1. wurtzite-type AlN doped with beryllium on 4.17% of the cation sites and oxygen on 4.17% of the anion sites, unstressed, one Al46Be2N46O2 SQS, uniform polarity inversion across the flat-layer hexagonal state: DFT (r2SCAN) (remark: the same calculation in r2SCAN+rVV10 missed its lab check; real films switch at far lower fields) intrinsic coercive field from the path's steepest slope (forward) 31.9 MV/cm, intrinsic coercive field from the path's steepest slope (backward) 32.4 MV/cm
2. lone aluminum adatom at an A step on Al(111) whose edge has cobalt in every second site: DFT (PBEsol) (remark: the adatom is metastable, as it's lower once it enters or rearranges the surface; the clean slab's structure differs between functionals; the added element's arrangement is assumed) distance to the nearest Al atom (at the step's foot) 2.60 Å, Bader charge (at the step's foot) 0.03 e, magnitude of its Hirshfeld spin moment (at the step's foot) 0.00 μB
3. formation of [OH]⁻ and rearranged [CH2CH2OH]⁺ from HOCH2CH2OH(g) by an electron-impact ion-pair process, parent molecule: ethylene glycol: B2GP-PLYP-D3(BJ)//ωB97X-D3(BJ) (remark: not checked against measurements) thermochemical threshold energy at 0 K 8.58 eV
4. β-Si3N4(0001) with surface densities of 6.0 nm⁻² for NH2 and 6.0 nm⁻² for NH, band of the rock of NH2 bonded to Si (one mode per cell) at the reacting site before the step N-HfCl3* + NH3 → N-HfCl2(NH2)* + HCl (earlier: HfCl4 binds at N-H and loses Cl as HCl), lateral cell size 1.5 nm²: rev-vdW-DF2 (remark: such values missed their lab check in r2SCAN+rVV10; less sure, as it couples to atoms that were held) harmonic wavenumber 794 cm-1